Calculated properties

amorphous InGaZnO₄, O atom (bonded to 2 Ga and 1 Zn; 2.81 Å from the defect) at an O vacancy holding one H (charge -1; as H on metal; the missing O was bonded to 1 In, 2 Ga and 1 Zn; nearest metals Ga at 2.0 Å, Zn at 2.0 Å, Ga at 2.2 Å, In at 2.4 Å and Zn at 3.3 Å)
functional: DFT (r2SCAN)
remark: such values missed their lab check; a learned potential made the glass; it may ionize in a larger cell; metals trap two of the electrons, and in HSE06 such forms are almost never as stable as charge +1
NQCC C_Q for ¹⁷O: 4.41 MHz
quadrupole asymmetry parameter η: 0.73